- amorphous Si3N4 surface with 4.3 NH2 nm⁻² and 4.3 NH nm⁻², reaction Mo(CO)6 → MoC6O6(NH2)* (in which the surface's Si-N bond parts, with what it took from the surface in brackets) at a full inhibitor layer of methanesulfonic acid (bound by MeSO3H + NH2* → CH3SO3* + NH3; 3.4 per nm²), less one molecule per cell,, in-plane cell area 1.16 nm², pressure of the gas 10 Pa: transition-state theory on r2SCAN+rVV10 (remark: not checked against measurements; its edge-sharing tetrahedra may be unusually reactive; one patch of a glass that a learned potential made; the slab has a lower form; with estimated vibrations) log10(ν / s⁻¹) of the reaction out of the adsorbed state at 250 °C 12.2, log10 of the forward rate constant from the adsorbed state (s⁻¹) at 250 °C -7.4
- a-Al2O3 slab with 7.2 surface OH per nm², reaction O-H* + Mo(PhEt)2 → O-Mo(PhEt)(PhEt·H)* (Mo(PhEt)2 = bis(ethylbenzene)molybdenum) at a full inhibitor layer of acetylacetone (enol) (bound by Hacac + OH* → C5H7O2* + H2O; 3.6 per nm²), in-plane cell area 1.11 nm², pressure of the gas 10 Pa: transition-state theory on r2SCAN+rVV10 (remark: not checked against measurements; a higher saddle may lie on the way; crowded by its periodic images; one patch of a glass that a learned potential made; the slab has a lower form; with estimated vibrations) log10(ν / s⁻¹) of the reaction out of the adsorbed state at 250 °C 12.2, log10 of the forward rate constant from the adsorbed state (s⁻¹) at 250 °C -32.1
- amorphous HfO2 with 6.7 OH per nm², reaction Hf(NMe2)4 → HfC8H24N4(H)* (in which the surface's O-H bond parts, with what it took from the surface in brackets; Hf(NMe2)4 = tetrakis(dimethylamido)hafnium) at a full inhibitor layer of butylphosphonic acid (bound by BuPO3H2 + OH* → PC4H10O3* + H2O; 3.3 per nm²), 1.19 nm² cell, gas at 10 Pa: transition-state theory on r2SCAN+rVV10 (remark: not checked against measurements; an unconfirmed saddle; one patch of a glass that a learned potential made; with estimated vibrations) log10(ν / s⁻¹) of the reaction out of the adsorbed state at 250 °C 9.9, log10 of the forward rate constant from the adsorbed state (s⁻¹) at 250 °C -1.6
- a-SiO2 slab with 4.1 surface OH per nm², reaction Ru(chd)(CO)3 → Ru(chd)(CO)2* + CO (Ru(chd)(CO)3 = tricarbonyl(1,3-cyclohexadiene)ruthenium) at a full inhibitor layer of butylphosphonic acid (bound by BuPO3H2 + OH* → PC4H10O3* + H2O; 3.4 per nm²), in-plane cell area 1.45 nm², pressure of the gas 10 Pa: transition-state theory on r2SCAN+rVV10 (remark: not checked against measurements; from a constrained structure, not a true saddle; one patch of a glass that a learned potential made; the slab has a lower form; with estimated vibrations) log10(ν / s⁻¹) of the reaction out of the adsorbed state at 250 °C 13.9, log10 of the forward rate constant from the adsorbed state (s⁻¹) at 250 °C -24.6